DFT results

compound	symmetry	system	theory	result	experimental value
trigonal CdZnS2	P3m1	under biaxial strain of +4.5% in the (0001) plane, other dimensions fixed	PBE	lowest q = 0 optical phonon frequency ν_opt (minus sign if imaginary) 42.00 cm-1	-
Li5PS4Cl2	Amm2	-	PBEsol	lowest q = 0 optical phonon frequency ν_opt (minus sign if imaginary) 70.82 cm-1; mean high-frequency relative permittivity 4.020; direction-averaged n(0) 2.005	-
CdZnO2	P-4m2	-	PET-MAD-S 1.6 (machine-learned potential)	lowest q = 0 optical phonon frequency ν_opt (minus sign if imaginary) 101.3 cm-1	-
cesium tin(IV) iodide double perovskite	-	-1% (110) biaxial strain	MACE-MPA-0 (machine-learned potential)	lowest q = 0 optical phonon frequency ν_opt (minus sign if imaginary) 11.45 cm-1	-
trigonal GaAlSb2	P3m1	-	PET-OMat-S+D3(BJ) (machine-learned potential)	lowest q = 0 optical phonon frequency ν_opt (minus sign if imaginary) 40.33 cm-1	-
hexagonal Zn2SSe	P63mc	-	PBE	lowest q = 0 optical phonon frequency ν_opt (minus sign if imaginary) 47.89 cm-1	-
cubic silver selenide (Ag2Se)	Fm-3m	+1.2% (001) biaxial strain	PET-OMAD-S (machine-learned potential)	lowest q = 0 optical phonon frequency ν_opt (minus sign if imaginary) 71.70 cm-1	-
orthorhombic titanium monosilicide (TiSi)	Cmmm	under biaxial strain of +2.25% in the (001) plane, other dimensions fixed	r2SCAN	lowest q = 0 optical phonon frequency ν_opt (minus sign if imaginary) 127.9 cm-1	-
γ-gallium selenide	R3m	+0.75% (0001) biaxial strain	rVV10	lowest q = 0 optical phonon frequency ν_opt (minus sign if imaginary) 54.54 cm-1	-
Heusler Ni2MnSn	Fm-3m	-	PET-OMat-S (machine-learned potential)	lowest q = 0 optical phonon frequency ν_opt (minus sign if imaginary) 135.0 cm-1	-
Ga2SeS	-	isolated sheet, in-plane strain: +4.5%, biaxial	PET-OMAD-S (machine-learned potential)	lowest q = 0 optical phonon frequency ν_opt (minus sign if imaginary) 60.19 cm-1	-
K2NaAlF6	Fm-3m	+2% biaxial strain in the (111) plane, other dimensions held	PBEsol	lowest q = 0 optical phonon frequency ν_opt (minus sign if imaginary) 24.52 cm-1; mean high-frequency relative permittivity 1.999; direction-averaged n(0) 1.414; optical anisotropy Δn (ne − no) 0.000	unstrained K2NaAlF6 (elpasolite, Fm-3m): refractive index 1.376 (at 589 nm)